Relaxed structures from a DFT study of interstitial B at the Si core of the Frank partial of vacancy type in SiC (P63mc)

They can include metastable forms and reference structures, such as a clean host or a free molecule. Learned potentials proposed many of the starting structures, and made any amorphous part.

The defect in the dipole's cell (BC360Si360, charge +1), relaxed in r2SCAN:
721
Lattice="15.9459 -19.0004 0.0069 16.0182 19.0004 0.1043 0 0 12.3107" pbc="T T T"
Si 21.264 -10.888 0.045
C 15.934 -9.075 0.032
Si 19.472 -8.437 0.049
C 14.195 -6.489 0.048
C 21.251 -8.998 0.053
Si 24.799 -8.047 0.068
C 19.48 -6.548 0.069
Si 15.98 -5.931 0.064
Si 21.233 -5.87 0.073
C 16.03 -4.06 0.096
C 21.251 -4.002 0.089
C 10.71 -3.707 0.064
Si 17.791 -3.439 0.099
Si 12.549 -3.336 0.097
C 17.87 -1.565 0.128
Si 16.128 -0.934 0.142
Si 21.346 -0.914 0.124
C 8.989 2.863 0.117
C 19.472 3.431 0.124
Si 10.733 3.744 0.148
Si 21.216 4.023 0.104
Si 16.025 4.059 0.135
C 10.689 5.603 0.113
Si 7.118 5.744 0.066
C 16.008 5.932 0.112
Si 12.457 6.373 0.113
Si 17.766 6.577 0.102
C 7.126 7.652 0.066
C 12.468 8.252 0.094
C 17.768 8.467 0.085
Si 10.66 8.677 0.087
Si 15.99 9.079 0.087
C 10.663 10.561 0.07
C 12.693 -1.51 0.175
Si 10.981 -0.87 0.227
C 16.117 0.931 0.163
C 21.223 0.919 0.198
Si 14.382 1.551 0.189
Si 19.496 1.56 0.16
C 14.29 3.41 0.15
C 11.045 0.918 0.285
Si 9.224 1.023 0.394
Si 6.358 0.232 1.224
C 8 -3.316 1.407
Si 4.46 -2.304 1.423
C 4.495 -0.356 1.351
Si 0.796 0.324 1.439
C 25.259 0.443 1.397
C 16.784 -16.753 1.479
C 18.617 -14.201 1.524
C 13.23 -14.041 1.509
Si 15.031 -13.489 1.519
Si 20.407 -13.519 1.55
C 15.04 -11.572 1.545
C 9.73 -11.096 1.522
Si 13.285 -10.823 1.54
C 7.945 -8.383 1.504
Si 11.513 -8.146 1.54
C 6.166 -5.671 1.479
Si 7.971 -5.221 1.464
C 2.631 -2.901 1.453
Si 27.186 0.535 1.538
C 6.35 2.285 1.481
Si 2.667 2.878 1.475
C 20.4 -11.589 1.576
Si 18.607 -10.998 1.563
C 18.597 -9.097 1.581
C 13.264 -8.932 1.556
C 23.924 -8.749 1.605
Si 16.828 -8.458 1.577
Si 22.117 -8.31 1.597
C 16.843 -6.568 1.6
C 22.117 -6.439 1.61
C 11.519 -6.265 1.556
Si 18.607 -5.939 1.609
Si 13.339 -5.832 1.589
Si 23.864 -5.72 1.605
C 18.645 -4.065 1.633
C 13.398 -3.983 1.632
C 23.844 -3.895 1.606
Si 15.181 -3.418 1.64
Si 20.392 -3.409 1.631
Si 9.818 -3.01 1.606
Si 25.498 -2.985 1.601
C 29.113 -2.935 1.586
Si 24.225 -1.118 1.57
C 30.898 -0.308 1.56
C 27.361 2.515 1.579
Si 29.188 3.025 1.589
Si 8.039 3.306 1.631
C 22.049 3.414 1.641
Si 23.841 3.849 1.557
C 8.029 5.217 1.617
C 23.922 5.677 1.588
C 18.637 5.938 1.645
Si 25.751 6.009 1.61
Si 9.776 6.095 1.644
Si 15.123 6.537 1.649
Si 20.408 6.521 1.632
C 9.797 7.98 1.628
Si 7.981 8.37 1.607
C 15.123 8.423 1.63
C 20.416 8.399 1.619
Si 23.993 8.729 1.612
Si 13.329 8.939 1.629
Si 18.653 9.083 1.621
C 13.32 10.84 1.612
C 18.641 10.979 1.607
Si 11.511 11.293 1.607
Si 22.202 11.42 1.603
Si 16.858 11.634 1.607
C 11.498 13.213 1.599
C 16.843 13.556 1.591
Si 13.222 14.084 1.593
Si 18.641 14.175 1.582
Si 14.978 16.753 1.571
C 15.278 -1.553 1.682
C 20.485 -1.546 1.657
Si 13.549 -0.915 1.712
Si 18.721 -0.936 1.668
C 13.568 0.927 1.742
C 18.671 0.93 1.698
Si 16.939 1.564 1.701
Si 22.048 1.569 1.719
C 11.678 3.321 1.699
C 16.887 3.441 1.677
Si 13.407 3.99 1.687
Si 18.628 4.064 1.666
C 13.371 5.841 1.656
C 9.952 -1.179 1.796
Si 11.828 1.506 1.799
C 8.766 -0.069 2.042
Si 24.225 1.402 2.546
C 7.285 -0.559 2.61
Si 7.183 -2.509 2.901
Si 3.57 0.306 2.924
C 14.04 -16.694 3.02
Si 15.877 -16.098 3.024
Si 8.847 -7.846 3.042
C 8.833 -5.948 3.02
Si 5.314 -4.944 3.01
C 5.348 -3.001 2.972
C 1.722 -0.325 2.966
C 3.588 2.237 3.005
Si 5.406 2.908 3.029
C 15.912 -14.174 3.053
Si 17.713 -13.557 3.066
Si 12.378 -13.3 3.052
C 17.716 -11.638 3.095
C 12.381 -11.387 3.074
Si 15.942 -10.971 3.089
Si 21.264 -10.887 3.123
Si 10.637 -10.567 3.064
C 15.935 -9.075 3.109
C 21.252 -8.997 3.131
C 10.599 -8.677 3.073
Si 14.177 -8.367 3.101
Si 19.472 -8.437 3.126
Si 24.797 -8.046 3.146
C 14.195 -6.489 3.126
C 19.48 -6.548 3.146
C 24.799 -6.17 3.146
Si 15.981 -5.931 3.142
Si 10.661 -5.57 3.095
Si 26.524 -5.28 3.143
C 10.71 -3.707 3.142
Si 22.985 -3.335 3.142
C 26.496 -3.334 3.14
Si 28.171 -2.336 3.122
C 23.151 -1.429 3.137
C 28.067 -0.275 3.087
Si 29.976 0.354 3.099
C 24.679 3.122 3.06
Si 26.531 3.315 3.111
C 5.383 4.871 3.081
C 26.596 5.238 3.147
Si 7.117 5.744 3.144
Si 23.071 6.336 3.148
C 7.126 7.653 3.143
C 10.662 10.562 3.147
C 21.304 10.85 3.144
C 15.975 10.982 3.149
Si 14.176 11.55 3.147
Si 19.538 11.59 3.142
C 14.149 13.493 3.133
C 19.53 13.509 3.124
Si 15.932 14.187 3.127
C 15.907 16.117 3.11
Si 17.733 16.751 3.094
Si 21.233 -5.872 3.15
C 16.031 -4.059 3.174
C 21.25 -4.002 3.167
Si 17.793 -3.438 3.178
Si 12.549 -3.336 3.175
C 17.874 -1.564 3.208
Si 16.13 -0.935 3.222
Si 21.342 -0.912 3.191
C 16.123 0.931 3.249
Si 19.498 1.557 3.239
C 8.989 2.863 3.195
C 14.292 3.41 3.23
C 19.481 3.428 3.208
Si 10.733 3.744 3.227
Si 21.231 4.01 3.192
Si 16.027 4.059 3.216
C 10.688 5.604 3.19
C 16.009 5.931 3.191
C 21.271 5.862 3.178
Si 12.456 6.373 3.191
Si 17.767 6.575 3.183
C 23.077 8.207 3.152
C 12.468 8.253 3.172
C 17.768 8.466 3.164
Si 10.659 8.678 3.164
Si 21.32 8.962 3.156
Si 15.99 9.079 3.165
C 12.693 -1.511 3.253
Si 10.981 -0.87 3.305
C 21.225 0.924 3.255
Si 14.386 1.551 3.271
C 11.044 0.918 3.363
Si 9.224 1.023 3.472
Si 6.357 0.232 4.302
C 4.495 -0.356 4.428
B 24.019 0.881 4.398
Si 7.971 -5.221 4.541
C 8 -3.316 4.485
C 2.63 -2.901 4.53
Si 4.46 -2.304 4.5
Si 0.798 0.324 4.516
C 16.785 -16.753 4.556
C 18.618 -14.2 4.601
C 13.23 -14.042 4.587
Si 15.032 -13.49 4.596
Si 20.407 -13.519 4.627
C 15.04 -11.572 4.623
C 9.729 -11.102 4.6
Si 18.607 -10.998 4.641
Si 13.285 -10.823 4.616
C 13.265 -8.932 4.633
C 7.945 -8.384 4.581
Si 11.514 -8.146 4.618
C 11.52 -6.265 4.634
C 6.166 -5.672 4.556
C 30.903 -0.307 4.638
Si 27.249 0.52 4.629
C 6.35 2.285 4.558
Si 2.667 2.878 4.552
Si 14.981 16.753 4.648
C 20.401 -11.589 4.653
C 18.597 -9.098 4.659
C 23.924 -8.748 4.683
Si 16.829 -8.458 4.654
Si 22.118 -8.309 4.675
C 16.844 -6.568 4.678
C 22.118 -6.436 4.688
Si 18.608 -5.939 4.688
Si 13.339 -5.832 4.667
Si 23.867 -5.718 4.686
C 18.648 -4.063 4.712
C 13.398 -3.983 4.709
C 23.848 -3.883 4.691
Si 15.182 -3.419 4.718
Si 20.396 -3.406 4.712
Si 9.818 -3.01 4.684
Si 25.523 -3.011 4.683
C 29.116 -2.936 4.663
C 20.496 -1.54 4.739
Si 24.167 -1.193 4.718
Si 18.729 -0.938 4.75
C 27.353 2.516 4.658
Si 29.19 3.024 4.666
Si 8.038 3.306 4.708
C 22.099 3.343 4.726
Si 23.881 3.781 4.661
Si 18.635 4.06 4.748
C 8.029 5.217 4.695
C 23.934 5.629 4.68
C 13.371 5.841 4.734
C 18.64 5.934 4.724
Si 25.754 6.002 4.686
Si 9.776 6.095 4.721
Si 15.123 6.537 4.727
Si 20.411 6.516 4.714
C 9.796 7.98 4.705
Si 7.981 8.371 4.685
C 15.123 8.423 4.708
C 20.417 8.395 4.698
Si 23.995 8.728 4.691
Si 13.329 8.939 4.707
Si 18.654 9.081 4.7
C 13.32 10.84 4.689
C 18.642 10.978 4.685
Si 11.512 11.293 4.685
Si 22.203 11.42 4.681
Si 16.859 11.634 4.684
C 11.497 13.213 4.677
C 16.843 13.556 4.668
Si 13.223 14.084 4.67
Si 18.641 14.175 4.659
C 15.278 -1.554 4.76
Si 13.549 -0.916 4.79
C 25.387 0.375 4.803
C 13.568 0.926 4.821
C 18.697 0.928 4.788
Si 22.112 1.503 4.779
Si 16.954 1.563 4.786
C 11.679 3.321 4.777
C 16.894 3.439 4.757
Si 13.408 3.99 4.765
C 9.951 -1.179 4.874
Si 11.828 1.506 4.877
C 8.765 -0.069 5.12
C 7.284 -0.559 5.688
C 5.347 -3.001 6.049
Si 7.182 -2.508 5.979
C 1.724 -0.324 6.044
Si 3.571 0.306 6.001
C 14.044 -16.693 6.098
Si 15.879 -16.097 6.101
C 15.914 -14.173 6.131
Si 17.714 -13.556 6.144
Si 12.387 -13.295 6.131
Si 10.637 -10.567 6.141
C 10.6 -8.678 6.15
Si 8.847 -7.846 6.12
C 8.833 -5.948 6.098
Si 5.314 -4.944 6.088
C 3.588 2.238 6.082
Si 5.406 2.908 6.106
C 17.716 -11.637 6.173
C 12.383 -11.385 6.152
Si 15.942 -10.97 6.167
Si 21.264 -10.887 6.2
C 15.935 -9.075 6.186
C 21.252 -8.997 6.208
Si 14.178 -8.367 6.179
Si 19.471 -8.438 6.204
Si 24.798 -8.047 6.224
C 14.196 -6.489 6.203
C 19.479 -6.549 6.224
C 24.8 -6.172 6.225
Si 15.981 -5.931 6.22
Si 21.232 -5.873 6.231
Si 10.661 -5.57 6.172
Si 26.525 -5.28 6.225
C 21.25 -4.005 6.248
C 10.71 -3.707 6.219
Si 22.986 -3.345 6.248
C 26.5 -3.335 6.222
Si 28.179 -2.337 6.204
C 28.102 -0.275 6.175
Si 29.988 0.353 6.184
C 24.706 3.093 6.228
Si 26.569 3.336 6.217
C 5.383 4.871 6.159
C 26.603 5.248 6.226
Si 7.117 5.744 6.222
C 21.28 5.846 6.248
Si 23.076 6.33 6.223
C 7.126 7.653 6.221
C 23.078 8.203 6.227
C 12.467 8.253 6.25
C 17.767 8.465 6.241
Si 10.659 8.678 6.242
Si 21.321 8.961 6.232
Si 15.99 9.079 6.243
C 10.663 10.562 6.225
C 21.305 10.85 6.221
C 15.975 10.982 6.226
Si 14.176 11.55 6.225
Si 19.539 11.589 6.22
C 14.149 13.492 6.211
C 19.53 13.509 6.202
Si 15.932 14.187 6.205
C 15.908 16.117 6.188
Si 17.733 16.751 6.172
C 16.031 -4.06 6.252
Si 17.793 -3.439 6.255
Si 12.549 -3.336 6.252
C 17.875 -1.565 6.286
C 12.692 -1.511 6.33
C 23.143 -1.454 6.257
Si 16.131 -0.936 6.299
Si 21.356 -0.922 6.288
C 16.126 0.929 6.325
Si 24.693 1.273 6.271
Si 14.388 1.55 6.348
Si 19.557 1.553 6.324
C 8.988 2.863 6.273
C 14.293 3.41 6.307
C 19.499 3.421 6.284
Si 10.732 3.744 6.304
Si 21.254 3.986 6.277
Si 16.029 4.058 6.293
C 10.688 5.604 6.268
C 16.009 5.931 6.268
Si 12.456 6.374 6.268
Si 17.767 6.574 6.259
Si 10.98 -0.87 6.383
C 11.043 0.918 6.44
C 21.33 0.917 6.352
Si 9.223 1.023 6.549
Si 6.357 0.232 7.38
C 4.495 -0.356 7.506
C 16.786 -16.753 7.635
C 6.166 -5.671 7.634
Si 7.971 -5.221 7.618
C 7.999 -3.316 7.562
C 2.63 -2.9 7.608
Si 4.46 -2.304 7.578
Si 0.801 0.324 7.596
C 6.35 2.285 7.636
Si 2.668 2.879 7.63
C 18.618 -14.2 7.679
C 13.235 -14.039 7.666
Si 15.035 -13.487 7.675
Si 20.407 -13.519 7.705
C 15.041 -11.57 7.701
C 20.401 -11.589 7.731
C 9.731 -11.097 7.678
Si 18.607 -10.998 7.719
Si 13.286 -10.822 7.695
C 18.597 -9.097 7.737
C 13.265 -8.931 7.711
Si 16.829 -8.458 7.732
C 7.945 -8.384 7.658
Si 11.514 -8.146 7.695
C 11.519 -6.265 7.711
Si 13.339 -5.832 7.744
C 29.118 -2.938 7.744
C 30.91 -0.307 7.721
C 25.334 0.401 7.735
Si 27.254 0.509 7.719
C 27.376 2.513 7.745
Si 29.2 3.027 7.749
C 16.843 13.556 7.746
Si 13.223 14.083 7.749
Si 18.641 14.175 7.737
Si 14.983 16.753 7.728
C 23.924 -8.749 7.761
Si 22.117 -8.311 7.754
C 16.843 -6.568 7.756
C 22.117 -6.441 7.767
Si 18.608 -5.939 7.766
Si 23.867 -5.726 7.769
C 18.646 -4.064 7.789
C 13.398 -3.983 7.787
C 23.849 -3.906 7.775
Si 15.181 -3.419 7.795
Si 20.393 -3.407 7.792
Si 9.818 -3.01 7.761
Si 25.502 -2.992 7.767
C 15.277 -1.555 7.836
C 20.491 -1.541 7.821
Si 24.229 -1.129 7.767
Si 18.73 -0.938 7.827
Si 8.038 3.306 7.786
C 16.897 3.439 7.831
C 22.097 3.361 7.823
Si 23.877 3.816 7.769
Si 13.407 3.99 7.841
Si 18.64 4.058 7.821
C 8.029 5.217 7.773
C 23.934 5.653 7.759
C 13.37 5.841 7.81
C 18.641 5.933 7.798
Si 25.756 6.009 7.769
Si 9.776 6.095 7.799
Si 15.122 6.537 7.803
Si 20.414 6.511 7.786
C 9.797 7.98 7.783
Si 7.982 8.37 7.762
C 15.122 8.423 7.785
C 20.418 8.392 7.771
Si 23.994 8.729 7.767
Si 13.328 8.939 7.785
Si 18.654 9.08 7.775
C 13.32 10.84 7.767
C 18.642 10.978 7.762
Si 11.512 11.293 7.763
Si 22.203 11.421 7.758
Si 16.859 11.634 7.762
C 11.498 13.213 7.756
Si 13.549 -0.916 7.866
C 13.567 0.926 7.895
C 18.712 0.928 7.856
Si 16.963 1.563 7.855
C 11.678 3.321 7.853
C 9.951 -1.179 7.951
Si 11.827 1.506 7.953
Si 22.19 1.516 7.956
C 8.765 -0.069 8.197
C 7.284 -0.559 8.765
C 5.347 -3.001 9.127
Si 7.182 -2.508 9.057
C 1.724 -0.324 9.123
Si 3.571 0.306 9.08
Si 24.491 1.268 9.139
C 14.047 -16.693 9.179
Si 15.88 -16.097 9.181
C 15.915 -14.172 9.21
Si 17.715 -13.556 9.222
Si 12.384 -13.297 9.209
C 12.382 -11.385 9.23
Si 15.943 -10.97 9.245
Si 10.638 -10.565 9.22
C 10.6 -8.676 9.228
Si 8.847 -7.844 9.197
C 8.833 -5.947 9.175
Si 10.661 -5.57 9.25
Si 5.314 -4.944 9.165
C 3.588 2.238 9.16
Si 5.406 2.908 9.184
C 5.383 4.871 9.236
C 17.717 -11.637 9.251
Si 21.264 -10.888 9.279
C 15.935 -9.075 9.264
C 21.251 -8.999 9.287
Si 14.177 -8.367 9.257
Si 19.472 -8.437 9.282
Si 24.799 -8.048 9.303
C 14.195 -6.489 9.281
C 19.48 -6.548 9.302
C 24.803 -6.176 9.305
Si 15.98 -5.931 9.297
Si 21.234 -5.871 9.307
Si 26.525 -5.276 9.303
C 16.03 -4.06 9.329
C 21.252 -4.001 9.324
C 10.71 -3.707 9.297
Si 17.791 -3.439 9.332
Si 12.549 -3.336 9.33
Si 22.989 -3.327 9.31
C 26.5 -3.341 9.301
Si 28.173 -2.341 9.283
C 23.154 -1.424 9.304
C 28.099 -0.277 9.257
Si 29.986 0.354 9.263
C 24.695 3.093 9.287
Si 26.55 3.325 9.293
C 26.6 5.245 9.302
C 10.688 5.604 9.345
Si 7.118 5.744 9.299
C 16.008 5.931 9.343
C 21.273 5.857 9.326
Si 23.07 6.341 9.301
Si 12.456 6.373 9.346
Si 17.766 6.575 9.334
C 7.126 7.652 9.299
C 23.075 8.211 9.304
C 12.468 8.252 9.327
C 17.767 8.466 9.317
Si 10.66 8.677 9.32
Si 21.319 8.964 9.307
Si 15.99 9.079 9.32
C 10.664 10.56 9.303
C 21.304 10.852 9.298
C 15.975 10.982 9.304
Si 14.176 11.55 9.303
Si 19.538 11.59 9.297
C 14.15 13.492 9.29
C 19.529 13.509 9.279
Si 15.932 14.187 9.283
C 15.908 16.116 9.267
Si 17.733 16.751 9.251
C 17.871 -1.565 9.361
C 12.692 -1.511 9.408
Si 16.129 -0.936 9.374
Si 21.355 -0.914 9.365
C 16.125 0.93 9.393
Si 14.387 1.55 9.42
Si 19.536 1.555 9.407
C 8.988 2.864 9.35
C 14.291 3.41 9.382
C 19.488 3.425 9.363
Si 10.732 3.744 9.381
Si 21.241 3.998 9.354
Si 16.027 4.058 9.366
Si 10.981 -0.87 9.46
C 11.043 0.918 9.517
C 21.277 0.919 9.457
Si 9.223 1.023 9.626
Si 6.358 0.232 10.458
C 8 -3.316 10.64
C 4.495 -0.356 10.584
C 16.786 -16.753 10.713
C 13.232 -14.039 10.743
C 7.945 -8.38 10.735
C 6.165 -5.671 10.711
Si 7.971 -5.221 10.696
C 2.631 -2.9 10.686
Si 4.46 -2.304 10.656
Si 0.798 0.324 10.675
C 25.279 0.448 10.677
C 6.35 2.285 10.714
Si 2.668 2.878 10.708
C 18.618 -14.2 10.757
Si 15.033 -13.488 10.753
Si 20.407 -13.519 10.783
C 15.041 -11.571 10.778
C 20.401 -11.589 10.809
C 9.729 -11.096 10.755
Si 18.607 -10.998 10.797
Si 13.286 -10.822 10.773
C 18.597 -9.097 10.814
C 13.265 -8.931 10.789
C 23.924 -8.751 10.839
Si 16.829 -8.458 10.81
Si 22.117 -8.31 10.83
Si 11.513 -8.145 10.773
C 16.843 -6.568 10.833
C 22.118 -6.44 10.843
C 11.519 -6.264 10.789
Si 18.608 -5.939 10.843
Si 13.339 -5.832 10.822
Si 23.866 -5.719 10.842
C 23.846 -3.895 10.845
Si 9.818 -3.01 10.839
Si 25.501 -2.984 10.841
C 29.116 -2.937 10.823
Si 24.23 -1.112 10.817
C 30.904 -0.308 10.8
Si 27.206 0.526 10.77
C 27.368 2.518 10.82
Si 29.193 3.027 10.826
Si 23.865 3.813 10.826
C 23.928 5.655 10.831
Si 25.751 6.009 10.844
Si 7.981 8.37 10.84
C 20.414 8.401 10.848
Si 23.994 8.734 10.843
C 13.32 10.84 10.845
C 18.641 10.98 10.839
Si 11.512 11.293 10.841
Si 22.202 11.421 10.835
Si 16.858 11.635 10.839
C 11.499 13.211 10.834
C 16.843 13.556 10.824
Si 13.222 14.084 10.828
Si 18.641 14.175 10.815
Si 14.98 16.753 10.806
C 18.645 -4.064 10.866
C 13.398 -3.983 10.864
Si 15.181 -3.418 10.873
Si 20.392 -3.407 10.867
C 15.277 -1.554 10.913
C 20.486 -1.544 10.894
Si 13.549 -0.915 10.943
Si 18.723 -0.937 10.901
C 18.679 0.928 10.929
Si 16.945 1.564 10.931
Si 8.038 3.306 10.864
C 11.678 3.321 10.931
C 16.887 3.441 10.907
C 22.08 3.372 10.897
Si 13.407 3.99 10.918
Si 18.627 4.064 10.895
C 8.029 5.217 10.851
C 13.371 5.841 10.888
C 18.635 5.938 10.874
Si 9.776 6.094 10.877
Si 15.123 6.537 10.881
Si 20.405 6.524 10.859
C 9.797 7.979 10.861
C 15.123 8.423 10.863
Si 13.329 8.939 10.862
Si 18.652 9.084 10.852
C 9.951 -1.179 11.029
C 13.567 0.927 10.971
Si 11.827 1.506 11.03
Si 22.148 1.525 11.035
C 8.766 -0.069 11.275
C 7.285 -0.559 11.843
Si 7.183 -2.508 12.134
Si 24.464 1.272 12.114
Si 5.314 -4.944 12.243
C 5.348 -3.001 12.205
C 1.724 -0.325 12.201
Si 3.571 0.306 12.158
C 3.588 2.237 12.238
C 14.042 -16.693 12.255
Si 15.877 -16.098 12.257
C 15.913 -14.173 12.287
Si 17.714 -13.556 12.299
Si 12.38 -13.298 12.285
C 17.716 -11.638 12.328
C 12.381 -11.386 12.307
Si 15.942 -10.97 12.323
Si 10.637 -10.565 12.297
C 10.599 -8.676 12.306
Si 14.177 -8.367 12.335
Si 8.847 -7.845 12.275
C 8.833 -5.947 12.253
Si 10.661 -5.57 12.328
C 28.06 -0.272 12.325
Si 29.968 0.355 12.335
Si 5.406 2.908 12.262
C 24.684 3.096 12.343
C 5.383 4.871 12.314
C 15.907 16.116 12.345
Si 17.733 16.751 12.328
C 24.801 -6.173 12.38
Si 26.523 -5.275 12.377
Si 22.986 -3.322 12.379
C 26.496 -3.342 12.376
Si 28.163 -2.337 12.357
C 23.147 -1.42 12.371
Si 26.538 3.325 12.36
C 26.596 5.245 12.379
C 21.264 5.875 12.397
Si 23.063 6.353 12.369
C 23.073 8.219 12.379
Si 21.317 8.967 12.385
C 21.303 10.853 12.376
C 15.975 10.982 12.382
Si 14.176 11.55 12.38
Si 19.538 11.591 12.375
C 14.149 13.492 12.367
C 19.529 13.51 12.357
Si 15.932 14.187 12.361
